First-principles data

Calculations on orthorhombic V4Pt (space group #69) (pressure: 12 GPa) with hybrid DFT (HSE06) yield a θ_D from elastic constants of 340.0 K.
With DFT (r2SCAN), we obtain for monoclinic Sc4FeSeS2 (space group #10) a θ_D from elastic constants of 452.6 K.
Calculations on hexagonal MoCoGaC (space group #186) with PET-OMat-S (machine-learned potential) yield a θ_D from elastic constants of 467.1 K.
With DFT (LDA), we obtain for tetragonal Ti2WAl (space group #123) a θ_D from elastic constants of 415.7 K.
With DFT-PBEsol, we obtain for Ti2InAl (space group P4/mmm) a θ_D from elastic constants of 434.9 K.
With DFT-PBEsol, we obtain for orthorhombic Ru3Ga2B2 (space group #65) (in the Ru3Al2B2 lattice) a θ_D from elastic constants of 408.9 K.
With DFT-PBEsol, we obtain for monoclinic La6As3PSe2 (space group #12) a θ_D from elastic constants of 285.5 K.
With DFT-PBEsol, we obtain for orthorhombic Ag7Cd (space group #69) a θ_D from elastic constants of 230.6 K.